Computed values

Compound	Symmetry	Case	Method	Remark	Result
a-InGaZnO₄ (cooling rate 270 K/ps)	-	O atom (bonded to 1 In, 1 Ga and 2 Zn; 2.79 Å from the defect) at interstitial H (charge +1; as a hydroxyl; nearest metals Zn at 2.3 Å, In at 2.5 Å, Zn at 2.8 Å, In at 2.9 Å and Zn at 3.1 Å)	r²SCAN	such values missed their lab check; a learned potential made the glass	¹⁷O quadrupole coupling constant (C_Q) 2.36 MHz; electric field gradient asymmetry parameter 0.85
Ni (nickel)	Fm3̄m, No. 225	substitutional tungsten (W_Ni)	GGA-PBEsol	the same calculation in RPBE missed its lab check	trace of the relaxation volume tensor 4.6 Å³; slope of the defect formation energy versus biaxial strain in the (111) plane (tensile positive) -92 meV/%; strain coefficient of the formation energy for uniaxial stress along [100], tension positive -18 meV/%